crystal  symmetry  system  functional  remark  result
calcium-ferrite-type Co2CaO4  -  La(Ca) defect  r²SCAN with HSE06 band edges  further charges may be stable  number of unpaired electrons per defect of charge +1 0.00; number of unpaired electrons per defect of charge 0 1
Ga2Na8O7  P2_1/c, no. 14  Co(Ga) defect, atomic position 4e: 0.19, 0.72, 0.15  r²SCAN with HSE06 band edges  -  number of unpaired electrons per defect of charge +1 5; number of unpaired electrons per defect of charge 0 4; number of unpaired electrons per defect of charge -1 3
SrZnAs0.5Sb0.5F  P4/nmm, no. 129  random alloy  r2SCAN meta-GGA  -  mean atomic volume 20.5 A^3/atom
PdZnLa2O6  P2_1/c, no. 14  Pd(La) defect, assuming phase equilibrium with the bulk decomposition products  r²SCAN with HSE06 band edges  -  defect formation energy ΔHD,q (q = +3, EF = EV) 2.22 eV; defect formation energy ΔHD,q (q = +2, EF = EV) 2.11 eV; defect formation energy ΔHD,q (q = +1, EF = EV) 1.89 eV; defect formation energy ΔHD,q (q = 0, EF = EV) 3.22 eV; defect formation energy ΔHD,q (q = -1, EF = EV) 4.97 eV
cubic antiperovskite Na3OCl  -  (100) slab, NaCl-terminated, with Na2O beneath, from the bulk band edges  r2SCAN meta-GGA  -  ionization energy 3.83 eV
GaZn2CoSr  P4/mmm, no. 123  (110) slab, terminated by 2 Zn, with SrCoGa beneath  r2SCAN meta-GGA  -  E_vac − EF 3.71 eV
In2AgAsS2  I-4m2, no. 119  (001) slab, terminated by a half layer of Ag, with S beneath  r²SCAN+rVV10  -  vertical relaxation of surface silver (negative towards the centre of the slab) -1.19 Å
CdAg2GeTe2Se2  C2, no. 5  V(Cd) defect, at the allowed chemical potentials that minimize its formation energy  r²SCAN+rVV10 with HSE06 band edges  -  defect formation energy ΔHD,q (q = 0, EF = EV) 1.55 eV; defect formation energy ΔHD,q (q = -1, EF = EV) 1.60 eV; defect formation energy ΔHD,q (q = -2, EF = EV) 1.93 eV
Hf2CuLaN4  Cmcm, no. 63  V(N) defect, multiplicity 4, Wyckoff letter c, fractional position 0, 0.44, 0.25  HSE06 hybrid DFT  further charges may be stable  (+2/+1) charge transition level above the VBM 0.17 eV; (+2/+1) charge transition level below the CBM 0.84 eV; (+1/0) charge transition level above the VBM 1.01 eV; (+1/0) charge transition level below the CBM 0.00 eV
Al2NbTi3C2  P3m1, no. 156  (10-10) slab, terminated by Al (out of TiNbAl), with 2 Ti (out of Ti2Al) and 2 C beneath  r2SCAN meta-GGA  -  E_vac − EF 4.09 eV
Ga2TeS2  I4_1md, no. 109  F(Te) defect  HSE06 hybrid DFT  -  (+1/0) charge transition level above the VBM 1.44 eV; (+1/0) charge transition level below the CBM 1.57 eV; (0/-1) charge transition level above the VBM 1.59 eV; (0/-1) charge transition level below the CBM 1.43 eV
Zr8C3N2  C2/m  (001) surface, ending in C over 4 Zr  r2SCAN meta-GGA  -  E_vac − EF 4.84 eV